Computed values

SbAsO4 (P21/m) by r2SCAN → high-frequency dielectric constant 3.87
monoclinic NbTiYO₆ (P2₁/c) by LDA → high-frequency dielectric constant 5.93, frequency of the lowest Γ-point optical mode 75 1/cm, maximum phonon frequency ω_max at Γ (with NAC) 862 1/cm
MgTaC2O5 (C2/m) by r2SCAN → high-frequency dielectric constant 3.50
cubic MgLiAs (F-43m) by r2SCAN → high-frequency dielectric constant 6.80